Q: What does r2SCAN give for the (130) facet of Ge3SiO8 (Immm)?
A: The surface energy γ is 1.44 J m⁻².

Task: estimate the r2SCAN result for the (210) surface of SrAcGaTiO6 (P4/nmm).
Answer: surface energy γ 1.39 J m⁻²

Q: What does r2SCAN give for the (21-31) facet of Zr8Tc (R-3)?
A: The surface energy γ is 1.76 J m⁻².

Q: What does r2SCAN+rVV10 give for the (111) facet of Rb3AsTe3 (C2/c)?
A: The surface energy γ is 0.26 J m⁻².

When TaC (phase not stated) is measured, the mean surface energy is 1.29 J/m² (1373 K).
Task: estimate the r2SCAN result for the (01-18) facet of TaC (R-3m).
Answer: surface energy γ 2.89 J m⁻²

Q: What does r2SCAN give for the (012) facet of CsGaSCl2 (Pnma) (remark: perhaps lowered by a distortion)?
A: The surface energy γ is 0.17 J m⁻².

Q: What does r2SCAN+rVV10 give for the (201) facet of Ba16CuZn3Ga4N16 (Pmmm)?
A: The surface energy γ is 0.80 J m⁻².

Q: What does r2SCAN+rVV10 give for the (211) facet of CdSb2 (I4_122)?
A: The surface energy γ is 0.49 J m⁻².

Task: estimate the r2SCAN result for the (110) facet of Ta2VRe2 (P4/mmm).
Answer: surface energy γ 3.27 J m⁻²

Q: What does r2SCAN give for the (0001) facet of Cu15Zn8GeS24 (P3m1)?
A: The surface energy γ is 0.50 J m⁻².

Q: What does r2SCAN give for the (011) facet of Cs2Au3 (Immm)?
A: The surface energy γ is 0.23 J m⁻².

Task: estimate the PBEsol result for the (001) facet of LiSc2Zn4Al (P4/mmm).
Answer: surface energy γ 1.46 J m⁻²